Calculated properties

V_Si near the SiO₂/4H-SiC(11̄00) interface, 0.2 Å into the 4H-SiC from interface 2, at a site bonded to 3 C + 1 O | hybrid DFT (HSE06) (remark: one site in one model; shallow levels aren't counted; the defect moves or rebonds away from this site) | stable charge state q at EF = EV (4H-SiC): 2 e | q(EF = EC), 4H-SiC: -2 e